| Compound | Space group | System | Functional | Remark | Isotropic ²⁹Si hyperfine parameter A<sub>iso</sub> [MHz] | A<sub>dip</sub>(²⁹Si) (A∥ = A<sub>iso</sub> + 2A_dip) [MHz] |
|---|---|---|---|---|---|---|
| alpha-quartz SiO2 | P3221 | C on O's site next to Mg on Si's site, charge -1, spin 1/2, about C1 symmetry, nucleus: Si with 3 O at 1.63 to 1.65 Å and 1 C at 1.79 Å, 1.79 Å from the atom with the most spin | HSE | the isotropic part lacks core polarization | 47.9 | -5.68 |
| diamond cubic Si | Fd-3m | Pd on Si's site next to interstitial H, charge 0, spin 1/2, about C1 symmetry, nucleus: Si with 4 Si at 2.34 to 2.36 Å, 5.97 Å from the atom with the most spin | r²SCAN on HSE06 geometries | the isotropic part lacks core polarization | -26.5 | -4.27 |
| 4H-silicon carbide | P6<sub>3</sub>mc, hexagonal | (P<sub>Si</sub> + V<sub>Si</sub>) complex, 4H polytype, charge 0, spin 3/2, on the hexagonal site of Si and the quasi-cubic site of Si, about Cs symmetry, nucleus: Si with 4 C at 1.83 to 1.92 Å, 4.92 Å from the atom with the most spin, mean of 2 alike | r²SCAN on HSE06 geometries | the isotropic part lacks core polarization | 9.34 | 0.15 |
| beta-silicon nitride | P6<sub>3</sub>/m, hexagonal | (Si<sub>N</sub> + H<sub>i</sub>) complex, charge -1, spin 1/2, on the N site with 3 Si at a mean 1.74 Å, about C1 symmetry, nucleus: Si with 3 N at 1.77 to 1.78 Å and 1 Si at 2.22 Å, 2.22 Å from the atom with the most spin | HSE | this charge is never the stable one; the isotropic part lacks core polarization | -388 | -19.4 |